Simulation summary

1. langbeinite (K<sub>2</sub>Mg<sub>2</sub>O<sub>12</sub>S<sub>3</sub>), (100)-oriented surface: r²SCAN surface energy 0.73 J/m²
2. ZnGa7Te8 (space group R3m), (0001) surface: r²SCAN surface energy 0.07 J/m²
3. Cs<sub>2</sub>F<sub>4</sub>Sn (space group I4mm), (110)-oriented surface: r2SCAN+rVV10 (remark: perhaps lowered by a distortion) surface energy 0.18 J/m²
4. CsLaPt4 (space group R-3m), (0001) surface: r2SCAN+rVV10 surface energy 0.46 J/m²
5. F<sub>3</sub>Ir (space group C2/m), (001)-oriented surface: r2SCAN+rVV10 surface energy 0.15 J/m²
6. BiNSr<sub>3</sub> (space group Pm-3m), (110)-oriented surface, terminated at a different atomic plane: r2SCAN+rVV10 (remark: may be polar) surface energy 1.39 J/m²
7. HfPd<sub>2</sub> (space group I4/mmm), (110)-oriented surface: r²SCAN surface energy 1.61 J/m²
8. C<sub>2</sub>La<sub>2</sub>Th (space group P-3m1), (0001)-oriented surface: r2SCAN+rVV10 surface energy 0.55 J/m²
9. CeRh<sub>2</sub>Si<sub>2</sub> (space group I4/mmm), (103)-oriented surface: GGA-PBE surface energy 1.47 J/m²
10. Ta2B (space group I4/mcm), (001) surface: r²SCAN surface energy 3.02 J/m²
11. BaPd<sub>2</sub>Si (space group Pnma), (101)-oriented surface: r²SCAN surface energy 0.85 J/m²
12. BeTa<sub>2</sub> (space group I4/mcm), (211)-oriented surface: r²SCAN surface energy 2.90 J/m²